{"compound": "the second transition state in the aqueous cleavage of the In-N bond of In(OH)2(H2O)-NH2 (a cluster model of InN) by HCl", "system": "3 further explicit waters, etchant at 1 mol/L, its parts already together, a path on which the metal first binds the new group; at this point: In-N breaks", "method": "B3LYP-D4/C-PCM", "magnitude of the imaginary vibrational frequency [cm⁻¹]": 111}